Simulation summary

According to PBEsol on r2SCAN+rVV10 geometries, a free-standing HfO2 slab (parent phase: tetragonal P42/nmc, orientation: (001), cation layers: 6) (indexed with a = 3.6 Å, b = 3.6 Å, c = 5.2 Å, coverage of 1 HF per 25 Å² on each surface) (remark: not checked against measurements; the film left that phase as it relaxed, and what it became depends on the search; the bare film is only metastable) has a total-energy change on adsorption per HF added to the pristine slab (negative if stabilizing) of -2.673 eV.
At the PBEsol on r2SCAN+rVV10 geometries level, an unsupported 6-cation-layer (100) slab cleaved from ferroelectric o-Hf0.5Zr0.5O2 (Pca21) (polar axis along c, alternating Hf and Zr planes, 1 H2O adsorbed per 26 Å² surface cell on each side) (remark: the same calculation in r2SCAN+rVV10 missed its lab check; the bare film is only metastable) shows a total-energy change on adsorption per H2O added to the pristine slab (negative if stabilizing) of -1.901 eV.